Calculated properties

Compound; System; Functional; Remark; Result
isolated neutral Ge–Hg atom pair; lowest-lying state found, measured from the free-atom dissociation limit; scalar-relativistic r²SCAN; not checked against measurements; "interaction energy ΔE_int at 1.4 Å 34.06 eV; interaction energy ΔE_int at 1.5 Å 21.57 eV; interaction energy ΔE_int at 1.6 Å 13.51 eV; interaction energy ΔE_int at 1.8 Å 4.890 eV; interaction energy ΔE_int at 2 Å 1.281 eV; interaction energy ΔE_int at 2.2 Å -0.151 eV"
an isolated pair of neutral Si and K atoms; lowest electronic state found, relative to the separate atoms; scalar-relativistic LDA; not checked against measurements; "interaction energy ΔE_int at 0.45 Å 877.6 eV; interaction energy ΔE_int at 0.5 Å 651.8 eV; interaction energy ΔE_int at 0.6 Å 387.4 eV; interaction energy ΔE_int at 0.7 Å 250.5 eV; interaction energy ΔE_int at 0.8 Å 172.0 eV; interaction energy ΔE_int at 0.9 Å 119.2 eV"
isolated neutral Ni–Zn atom pair; lowest-lying state found, measured from the free-atom dissociation limit; scalar-relativistic ωB97M-V; not checked against measurements; "interaction energy ΔE_int at 2 Å 0.186 eV; interaction energy ΔE_int at 2.2 Å -0.350 eV"
an isolated pair of neutral V and Co atoms; lowest electronic state found, relative to the separate atoms; scalar-relativistic LDA; not checked against measurements; "interaction energy ΔE_int at 0.5 Å 1069.7 eV; interaction energy ΔE_int at 0.6 Å 535.3 eV; interaction energy ΔE_int at 0.7 Å 284.5 eV; interaction energy ΔE_int at 0.8 Å 159.4 eV; interaction energy ΔE_int at 0.9 Å 90.72 eV; interaction energy ΔE_int at 1 Å 50.31 eV"
isolated neutral B–Ni atom pair; lowest-lying state found, measured from the free-atom dissociation limit; scalar-relativistic r²SCAN; not checked against measurements; "interaction energy ΔE_int at 0.35 Å 789.1 eV; interaction energy ΔE_int at 0.4 Å 563.8 eV; interaction energy ΔE_int at 0.45 Å 411.3 eV; interaction energy ΔE_int at 0.5 Å 301.5 eV; interaction energy ΔE_int at 0.6 Å 162.0 eV; interaction energy ΔE_int at 0.7 Å 86.44 eV"
isolated neutral Mo–Pt atom pair; lowest-lying state found, measured from the free-atom dissociation limit; scalar-relativistic CCSD(T); not checked against measurements; "interaction energy ΔE_int at 0.9 Å 405.3 eV; interaction energy ΔE_int at 1 Å 244.3 eV"
isolated neutral Sc–Sb atom pair; lowest-lying state found, measured from the free-atom dissociation limit; scalar-relativistic Hartree-Fock; not checked against measurements; "interaction energy ΔE_int at 1.2 Å 83.45 eV; interaction energy ΔE_int at 1.3 Å 57.48 eV; interaction energy ΔE_int at 1.4 Å 39.77 eV; interaction energy ΔE_int at 1.5 Å 27.93 eV; interaction energy ΔE_int at 1.6 Å 19.66 eV; interaction energy ΔE_int at 1.8 Å 9.605 eV"
isolated neutral He–Be atom pair; lowest-lying state found, measured from the free-atom dissociation limit; scalar-relativistic Hartree-Fock; not checked against measurements; "interaction energy ΔE_int at 0.25 Å 183.0 eV; interaction energy ΔE_int at 0.3 Å 133.1 eV; interaction energy ΔE_int at 0.35 Å 98.81 eV; interaction energy ΔE_int at 0.4 Å 74.21 eV; interaction energy ΔE_int at 0.45 Å 56.03 eV; interaction energy ΔE_int at 0.5 Å 42.54 eV"